Simulation summary

PET-OMat-S (machine-learned potential) gives CaMg₂As₂ in P3̄m1 a Voigt–Reuss–Hill shear modulus of 35.25 GPa, an E_Hill of 85.35 GPa, a second-order elastic constant C11 of 99.44 GPa, a second-order elastic constant C12 of 32.04 GPa, a second-order elastic constant C13 of 24.42 GPa and a second-order elastic constant C33 of 84.20 GPa.
PET-OMAD-S (machine-learned potential) predicts that HfSF₂ in P4/mmm has a Voigt–Reuss–Hill shear modulus of 46.40 GPa, an E_Hill of 120.5 GPa, a second-order elastic constant C11 of 239.2 GPa, a second-order elastic constant C12 of 12.02 GPa, a second-order elastic constant C13 of 15.55 GPa and a second-order elastic constant C33 of 349.9 GPa.
SevenNet-l3i5 (machine-learned potential) gives TiWO₅ in Pmn2₁ a Voigt–Reuss–Hill shear modulus of 53.52 GPa, an E_Hill of 142.9 GPa, a max. Γ phonon freq. (computed cell) of 926.4 cm^-1, a Poisson's ratio (Voigt–Reuss–Hill average) of 0.335, a polycrystalline longitudinal sound velocity of 6.294 km/s and a vt (polycrystal) of 3.136 km/s.
MACE-MPA-0 (machine-learned potential) gives Heusler ZrCu₂Al a Voigt–Reuss–Hill shear modulus of 58.80 GPa, an E_Hill of 154.0 GPa, a second-order elastic constant C11 of 185.5 GPa, a second-order elastic constant C12 of 109.0 GPa, a second-order elastic constant C44 of 78.48 GPa and a Poisson's ratio (Voigt–Reuss–Hill average) of 0.309.